GaAs (gallium arsenide), S substituting for As next to a Ga vacancy defect, charge 0, spin 1, about Cs symmetry
functional: HSE
remark: the ground state is unsure
net spin on all the As atoms: 1.70 electrons
net spin on all the Ga atoms: 0.29 electrons
net spin on all the S atoms: 0.01 electrons

bixbyite In2O3, Ti substituting for In next to an In vacancy defect, on the In site with 6 O neighbours at a mean 2.18 Å and the In site with 6 O neighbours at a mean 2.19 Å, net spin 1 μB at charge -1 and 0 μB at charge -2, in a metastable form at charge -1
functional: HSE06 + one-dimensional multiphonon theory
remark: one charge is never the lowest (negative U); the carrier changes its orbital on the way; such values missed their lab check badly, and real capture can be far faster
direct multiphonon capture cross-section at 300 K (electron capture at charge -1): 2.1e-17 cm²
direct multiphonon capture cross-section at 150 K (electron capture at charge -1): 1e-17 cm²
direct multiphonon capture cross-section at 450 K (electron capture at charge -1): 2.6e-17 cm²
direct multiphonon capture coefficient at 300 K (electron capture at charge -1): 5.2e-10 cm³/s
activation energy of the capture cross-section near 300 K (electron capture at charge -1): 0.02 eV

gas-phase reaction Ni(tmeda)Cl2 + SiH(CH3)3 → NiH(tmeda)Cl + SiCl(CH3)3, tmeda: tetramethylethylenediamine
functional: transition-state theory with Eckart tunneling on ωB97M-V//ωB97X-D3(BJ)
remark: not checked against measurements
log10 of the rate constant in cm³ molecule⁻¹ s⁻¹ (100 °C, high-pressure limit): -27.9
log10 of the rate constant in cm³ molecule⁻¹ s⁻¹ (200 °C, high-pressure limit): -25.4
log10 of the rate constant in cm³ molecule⁻¹ s⁻¹ (300 °C, high-pressure limit): -23.7
log10 of the rate constant in cm³ molecule⁻¹ s⁻¹ (400 °C, high-pressure limit): -22.5

anatase TiO2 in I41/amd, #141, Mn substituting for Ti, charge 0, spin 3/2, about D2d symmetry, nucleus: Ti with 6 O at 1.91 to 1.99 Å, 3.02 Å from the atom with the most spin, mean of 4 alike
functional: HSE
remark: hardly checked against measurements for such a metal
isotropic ⁴⁷Ti hyperfine coupling a: -1.36 MHz
axial ⁴⁷Ti hyperfine coupling b (A∥ = a + 2b): -0.24 MHz

Mg at the coincidence interface of Ir(111) with O-terminated α-quartz SiO2(0001), one solute atom per 0.83 nm², matched at 13:4 surface cells, rotated by 13.9°, SiO2 strained by -0.4% and -0.4%
functional: r²SCAN
remark: not checked against measurements; an idealized interface, with no sites tried inside the SiO2; the partner has distorted; a lower, rearranged form isn't counted
segregation energy from a substitutional site in bulk Ir (negative if bound) (most stable site): -3.03 eV

H-covered Ge(111), reaction GaCl3(g) + H* → GaCl2* + HCl(g) (exchange with a surface group; the two bonds swap partners) at a surface Ge atom, 1.25 nm² cell
functional: rev-vdW-DF2//r2SCAN+rVV10
remark: not checked against measurements
activation barrier (from the adsorbed state): 1.11 eV
transition-state energy (relative to the separated reactants): 0.48 eV
reverse barrier (from the adsorbed products): 0.83 eV

HI oxidative addition at Ir(Me-amd)(CO)2 forming IrH(Me-amd)I(CO)2 in the gas phase, Me-amd: N,N'-dimethylacetamidinate
functional: ωB97X-D3(BJ)
remark: the path may end in a higher isomer of the product
reaction entropy at 298 K and 1 bar: -166.8 J/(mol K)
zero-point contribution to the reaction enthalpy: 13.9 kJ/mol

the reactant complex of the gas-phase protolysis Pt(acac)2 + H2O2 → Pt(acac)(OOH) + Hacac, singlet; Hacac: acetylacetone (enol), acac: acetylacetonate
functional: ωB97X-D3(BJ)
entropy at 298 K and 1 bar relative to the separated reactants: -144.0 J/(mol K)
total Hirshfeld charge on the first reactant's atoms: 0.15 e

ZnInGaO4 (zinc indium gallium oxide) in R3m, #160, P substituting for Zn, ordered model, charge +3, no free-carrier scattering, 1e20 defects/cm³
functional: HSE06 (partly with r2SCAN force constants) + T-matrix and Boltzmann transport
remark: the same calculation in r2SCAN missed its lab check on dopants that give free carriers; the defect's scattering is probably a little low; the real, disordered material conducts heat much less well
mean phonon-defect scattering rate from the force-constant change alone (0.5 THz): 0.12 ns⁻¹
mean phonon-defect scattering rate from the force-constant change alone (1 THz): 2.4 ns⁻¹

an extra Mo atom in borophosphosilicate glass with three B and two P to 14 Si, charge +2, mean over cells' lowest sites
functional: r²SCAN
remark: this method missed its lab check; the glass is a bond-switching model
distance from Mo to its nearest atom: 2.09 Å

Si(001)/SiO2/HfO2 stack, O atom (bonded to 1 Si at 1.60 Å and 1 Hf at 1.97 Å with an angle of 128°; 2.3 Å from the defect's centre; at the SiO2/HfO2 interface nearest the channel's upper face) at an O vacancy (charge 0; 0.1 Å into the amorphous SiO2 from the SiO2/HfO2 interface nearest the channel's upper face) in a stack
functional: r2SCAN ΔSCF on HSE06 geometries
remark: atoms' shifts narrowly missed their lab check; one small model of the interface; a final state kept from drawing electrons into an empty level
core-level O 1s binding-energy shift (relative to the mean line inside the amorphous SiO2 on the channel's upper face without the defect): -1.92 eV

cleavage of the Si–N bond by HF in water for the SiF3-NHBH2 cluster model of SiBN, 3 further explicit waters, etchant at 1 mol/L, associative path
functional: LC-ωPBE-D3(BJ)/SMD//B3LYP-D4
remark: this method missed its lab check
Gibbs energy of the reactant complex relative to the separated reactants (25 °C): 27.8 kJ/mol
Gibbs energy of the first transition state relative to the separated reactants (Si-F forms and 2 H transfers, 25 °C): 34.2 kJ/mol
Gibbs energy of the first intermediate relative to the separated reactants (adduct, 25 °C): 4.6 kJ/mol
Gibbs energy of the second transition state relative to the separated reactants (2 H transfers, 25 °C): 40.6 kJ/mol
Gibbs energy of the second intermediate relative to the separated reactants (adduct, 25 °C): 19.7 kJ/mol
Gibbs energy of the product complex relative to the separated reactants (25 °C): -35.7 kJ/mol

AlN (aluminum nitride), Na substituting for Al, charge +2, spin 1, about C3v symmetry, nucleus: Na with 4 N at 2.21 to 2.28 Å, part of the defect, 2.21 Å from the atom with the most spin
functional: r2SCAN on HSE06 geometries
remark: the ground state is unsure; may be spin-contaminated; the isotropic part lacks core polarization
isotropic ²³Na hyperfine coupling a: 52.4 MHz
axial ²³Na hyperfine coupling b (A∥ = a + 2b): -10.4 MHz

Cu(acac)2 adsorbed on Al/Cu-terminated θ-CuAl2(101), acac: acetylacetonate
functional: detailed balance with unit sticking on RPBE//rev-vdW-DF2
remark: the same calculation in rev-vdW-DF2 missed its lab check on binding energies; some starts fell apart, so it may be short-lived
log10 of the desorption rate constant in s⁻¹ (200 °C): -3.7
log10 of the desorption rate constant in s⁻¹ (300 °C): 0.2
log10 of the desorption rate constant in s⁻¹ (400 °C): 2.9

CaF2 (calcium fluoride) in Fm-3m, #225, O substituting for F next to a F vacancy defect, charge +1, C2v symmetry, local vibrational mode: the only one
functional: RPBE at r2SCAN's lattice
remark: may lie within the host's longitudinal optical band
harmonic wavenumber: 455 cm-1

the reaction MoO2Cl2* → MoOCl2* + O* on Mo(321) precovered with 5.4 Si per nm², 1.11 nm² cell
functional: rev-vdW-DF2
remark: this method missed its lab check on clean surfaces' barriers
energy of the transition state relative to the gas-phase reactant: -3.56 eV
energy of the transition state less that on the clean surface, both relative to the gas: 2.33 eV